DFT results

Calculations on interstitial F in amorphous In2O3 (at a site where it rests at charge -1 as a fluoride ion, with F bonded to In at 2.20 Å, In at 2.31 Å, Fermi level at the conduction band minimum, against ½F2) with HISS (remark: a learned potential made the glass; not checked against measurements; one site in one model) yield a formation energy in charge state -1 of -3.46 eV.
With scalar-relativistic PBE0, we obtain for a free pair of neutral neon and iron atoms (lowest state found, referenced to the free atoms) (remark: not checked against measurements) an interatomic potential energy U(r) at r = 0.15 Å of 9012.9 eV, an interatomic potential energy U(r) at r = 0.2 Å of 5119.4 eV, an interatomic potential energy U(r) at r = 0.25 Å of 3196.7 eV, an interatomic potential energy U(r) at r = 0.3 Å of 2151.3 eV, an interatomic potential energy U(r) at r = 0.35 Å of 1498.4 eV and an interatomic potential energy U(r) at r = 0.4 Å of 1029.1 eV.
With transition-state theory on optB88-vdW//r2SCAN+rVV10, we obtain for tetrakis(dimethylamido)hafnium adsorbed on a full inhibitor layer of trimethoxy(phenyl)silane (bound by SiPh(OMe)3 + H* → SiC8H11O2* + CH4O; 2.5 per nm²), less one molecule per cell, on amorphous HfO2 with 6.7 OH per nm² (1.19 nm² cell, gas at 10 Pa) (remark: not checked against measurements; one patch of a glass that a learned potential made; the reference layer relaxed to a lower form; with estimated vibrations) a log10 of the fractional coverage of physisorbed or chemisorbed intact molecules in equilibrium with the gas at 250 °C, not counting reactions of -4.1.
With r2SCAN, we obtain for an In atom (bonded to 5 O; 3.90 Å from the defect) at an O vacancy (charge 0; the missing O was bonded to 3 In and 1 Zn; nearest metals In at 1.2 Å, Zn at 2.1 Å, In at 2.3 Å, In at 3.1 Å and In at 3.2 Å) in amorphous indium zinc oxide with an atomic In:Zn ratio of 1:2 (remark: such values missed their lab check, which had only other elements; a learned potential made the glass; the structure isn't a minimum in HSE06) a ¹¹⁵In nuclear quadrupole coupling constant (C_Q) of -150 MHz and an EFG asymmetry parameter η of 0.76.
Calculations on an Al atom (bonded to 4 O at 1.69 to 1.83 Å; 5.2 Å into the amorphous Al2O3 from the interface) in a stack of a-HfO₂/a-Al₂O₃ stack with r2SCAN ΔSCF on HSE06 geometries (remark: atoms' shifts narrowly missed their lab check; one small model of the interface; the frozen core made Al's shifts 12% off in test molecules) yield a ΔEB(Al 2p) referenced to the average line position inside the a-Al₂O₃ layer of 0.24 eV.
Calculations on a substitutional chlorine impurity at the arsenic site in GaAs (charge 0, atom: Cl with 4 Ga at 2.41 to 2.98 Å, part of the defect) with PBEsol ΔSCF on r2SCAN geometries (remark: such values missed their lab check, which had only other elements; one k-point can split like atoms by about 0.3 eV) yield a Cl 2p core-level shift with respect to Cl_As in the +2 charge state of -0.81 eV.
With r2SCAN, we obtain for a Ga atom (neighbours O at 1.84, 1.86, 1.87 and 1.88 Å; nearest metal Ga at 3.09 Å; 3.85 Å from the defect) at an O vacancy (charge +1; the missing O was bonded to 3 Ga; nearest metals Ga at 1.7 Å, Ga at 2.7 Å, Ga at 2.7 Å, Ga at 3.2 Å and Ga at 3.3 Å) in amorphous indium gallium oxide with an atomic In:Ga ratio of 1:5 (remark: not checked against measurements; a learned potential made the glass; this method's Ga and In couplings were 30 to 70% too small in two measured radicals; the isotropic part lacks core polarization; this form is never the stable one in HSE06) a ⁶⁹Ga isotropic hyperfine coupling constant of 41.7 MHz, a smallest-magnitude ⁶⁹Ga A-tensor principal value of 40.4 MHz, a ⁶⁹Ga hyperfine principal value (intermediate in magnitude) of 41.3 MHz and a ⁶⁹Ga hyperfine tensor eigenvalue of greatest magnitude of 43.3 MHz.
With r2SCAN+rVV10, we obtain for the ligand transfer F* + AlCl(CH3)2 → Cl* + AlF(CH3)2, which hands Cl to a top Al atom (originally bonded to 3 O and 3 F) on fluorinated α-Al2O3(0001), with 15.3 F per nm² (1.37 nm² cell) (remark: a surface atom is also pulled from its site; the product has a lower form) a zero-point contribution to the reaction energy with reactants and products both at infinite separation of -0.03 eV.
Calculations on the reaction Ru(PhEt)(chd)* → Ru(PhEt)* + chd* on Ru(0001) precovered with 5.0 O per nm² (1.59 nm² cell, PhEt: ethylbenzene, chd: 1,3-cyclohexadiene) with harmonic transition-state theory on r2SCAN+rVV10//rev-vdW-DF2 (remark: the same calculation in rev-vdW-DF2 missed its lab check on clean surfaces' barriers; DFT didn't follow the whole path; may be too fast, as any rise to the separated fragments isn't counted) yield a log10 k_fwd (s⁻¹) at 200 °C of -27.1, a log10 k_fwd (s⁻¹) at 300 °C of -19.9, a log10 k_fwd (s⁻¹) at 400 °C of -14.8 and a decadic logarithm of the reactive sticking coefficient at 300 °C in the absence of blocking by the layer of -18.8.
Calculations on a substitutional iridium impurity at the gallium site in monoclinic InGaZnO₄ (P2/m, monoclinic) (ordered cation arrangement, net magnetization 1 μB (q = +1), 2 μB (q = 0)) with HSE06 (remark: such values missed their lab check) yield a Franck–Condon energy EFC in final charge state +1, from the ground-state geometry of initial charge state 0 of 1.15 eV, a S (q = +1, from the q = 0 geometry) of 24, an effective phonon energy ħΩ in charge state +1, along the +1/0 configuration coordinate of 44 meV, a Franck–Condon energy EFC in final charge state 0, from the ground-state geometry of initial charge state +1 of 1.15 eV, a S (q = 0, from the q = +1 geometry) of 27 and an effective phonon energy ħΩ in charge state 0, along the +1/0 configuration coordinate of 38 meV.
Calculations on Si₃Ge in the P-4m2 structure with 2.08% substitution of Ge by Bi (2.5×10²⁰ cm⁻³) (neutral dopants arranged periodically in an ordered alloy, fixed undoped r2SCAN cell, without spin-orbit interaction) with LAK on r2SCAN geometries (remark: not checked against measurements) yield an EF relative to the CB edge (undoped host, rigid bands, equal number of added electrons) of 0.226 eV and a density of states at the Fermi energy for a rigid-band model of the pristine host with equal electron density of 2.7e+21 per eV per cm³.
With r2SCAN+rVV10, we obtain for one Rh atom on free-standing monolayer 1H-MoSe2 with O in place of one Se of the upper face (where it lands from below) a net atomic charge of Rh from Bader analysis of 0.09 e, a μ_Rh (Hirshfeld) of 0.63 μ_B, a net spin moment of 1 μ_B, a shortest Rh–Se interatomic distance of 2.35 Å and a shortest Rh–Mo interatomic distance of 2.79 Å.
Calculations on a substitutional iron impurity at the silicon site in beta-Si₃N₄ (charge -1, spin 5/2, about Cs symmetry, nucleus: Fe with 4 N at 1.89 to 1.90 Å, part of the defect and with the most spin) with r2SCAN on HSE06 geometries yield a spin-up minus spin-down electron count in the atom's Voronoi cell of 3.964 electrons.
With RPBE, we obtain for cubic Ta (Im3̄m, cubic) (sheared along [001] on (110), cell otherwise free to relax) (remark: past the first instability in r2SCAN) a true shear stress at a shear strain of 38.5% of 13.8 GPa.
Calculations on a shorted capacitor of wurtzite Ga0.67Sc0.33N (0001) between N-ended MoN(0001) electrodes (8 cation planes thick, ordered alloy with zigzag chains of the rarer cation, NiAs-type MoN strained to fit the film, abrupt single-domain model, planes counted from the interface that the polarization points away from) with r2SCAN+rVV10 (remark: not checked against measurements; an electrode reconstructed) yield a g(EF) for cation layer 1 of 0.020 per eV per cation, a g(EF) for cation layer 2 of 0.0097 per eV per cation, a g(EF) for cation layer 3 of 0.0026 per eV per cation, a g(EF) for cation layer 4 of 0.0010 per eV per cation, a g(EF) for cation layer 5 of 0.00086 per eV per cation and a g(EF) for cation layer 6 of 0.0015 per eV per cation.
Calculations on O2 adsorbed on α-quartz SiO2(0001) with 9.7 geminal silanols per nm² (coverage 0.70 per nm², intact) with r2SCAN+rVV10 (remark: this method missed its lab check) yield an adsorption energy (negative if bound) of -0.16 eV.